DFT results

## CdHg3ZnTe5 in Cm, neutral Te vacancy (site 4 of 5), 30-atom cell
r2SCAN results
calculated widest DOS gap near the Fermi level EF: 0.432 eV
calculated occupied-unoccupied gap: 0.432 eV

## TiPtS4 in #164
rev-vdW-DF2 results
cell length a: 3.491 Å
cell parameter along the c axis: 10.74 Å

## TiPtSe4 in C2/m
r2SCAN+rVV10+SOC results
remark: doubtful: it includes the strain energy of another functional's geometry
heat of formation: -0.8 eV per atom

## Hf2CSe in #160, (11-20)-oriented surface, 6.8 Å film
HSE06 results
remark: doubtful: it includes the strain energy of another functional's geometry
surface energy per unit area: 2.2 J m⁻²

## Fe2NiAs in #139, (100)-oriented surface, 3.5 Å film
PET-OMat-S (machine-learned potential) results
surface energy per unit area: 1.4 J m⁻²

## In2Ga3AlP4Sb2 in #8
r2SCAN results
average bond length from In to its 4 closest atoms: 2.614 Å
average bond length from Ga to its 4 closest atoms: 2.473 Å

## Ta2V6Pd in #71
PET-OMat-S (machine-learned potential) results
K0: 178 GPa

## LaAgCu in #12
PBEsol results
remark: without LO-TO splitting
maximum zone-center phonon frequency (no LO-TO splitting): 182 1/cm

## HfZrGe2 in #166
vdW-DF3-opt1 results
N(E) within ~0.4 eV of EF: 0.271 states/eV per atom

## MnPd4Pt in C2/m
PBEsol results
remark: not the ground state
alloy formation enthalpy from the C2/m parent compounds MnPt5 and MnPd5: -16.33 meV/atom
Voigt-Reuss-Hill Poisson ratio ν_VRH: 0.353
longitudinal sound speed in the polycrystalline material: 4.715 km/s
polycrystalline shear wave velocity: 2.249 km/s
Debye characteristic temperature from elastic data: 309.0 K

## CaY2Rh9 in #12, neutral C_i defect, 36-atom cell, from the pure elements
PBEsol results
formation enthalpy: 1.2 eV

## SrAg2GaGe in #107, (100)-oriented surface, 4.5 Å film
PBEsol results
mean nearest-neighbour distance: 2.669 Å
film thickness (nucleus to nucleus): 2.945 Å
shortest interatomic contact: 2.525 Å

## Mo7CrN8 in #156, Bi_Mo defect (site 3 of 3), 1 in 14
HSE12 results
total magnetic moment per cell: 3.449 μB
largest local magnetic moment (spin contribution): 2.465 μB

## RhCoNi4Al6 in Pmm2, neutral Ni vacancy (site 4 of 4), 24-atom cell, from the pure elements
rMS-RPBEl results
remark: doubtful: it includes the strain energy of another functional's geometry
formation enthalpy: 1.1 eV

## AlB2-type TiB2 in P6/mmm, (10-11) surface, 12.1 Å film
r2SCAN results
mean nearest-neighbour distance: 1.929 Å
film thickness (nucleus to nucleus): 10.66 Å
shortest interatomic contact: 1.706 Å

## In7GaP3As5 in #1, neutral As_In defect (site 6 of 7), 32-atom cell, from the pure elements
r2SCAN results
formation enthalpy: 2.2 eV

## Pt2GeSi in #51, (100)-oriented surface, 4.9 Å film
PBEsol results
mean nearest-neighbour distance: 2.441 Å
film thickness (nucleus to nucleus): 2.548 Å
shortest interatomic contact: 2.424 Å

## AlP3 in #166, (10-11)-oriented surface, 10.2 Å film
LDA results
ionization energy: 4.8 eV

## Sc4SeS3 in P63/mmc, neutral Sc vacancy (next to 3 S and 3 Se), 48-atom cell, from the pure elements
LDA results
remark: doubtful: it includes the strain energy of another functional's geometry
formation enthalpy: 2.1 eV

## Sb2CrS6 in #12, 2D sheet, 1 layer
PET-OMat-S (machine-learned potential) results
remark: doubtful: it includes the strain energy of another functional's geometry
heat of formation: -0.3 eV per atom

## ZrTiAs2 in #160
HSE06 results
N(E) within ~0.4 eV of EF: 0.240 states/eV per atom

## Na2LaO6I in #148, F_O defect, 1 in 18
DSH results
calculated widest DOS gap near the Fermi level EF: 3.537 eV
calculated occupied-unoccupied gap: 3.537 eV
total magnetic moment per cell: 1 μB
largest local magnetic moment (spin contribution): 0.206 μB

## InGa3N2As2 in #160, P_N defect (next to 3 Ga and 1 In), 1 in 8
LDA results
calculated occupied-unoccupied gap: 0.000 eV

## PrSF in #129, (100)-oriented surface, 5.8 Å film
PBEsol results
mean nearest-neighbour distance: 2.503 Å
film thickness (nucleus to nucleus): 5.961 Å
shortest interatomic contact: 2.271 Å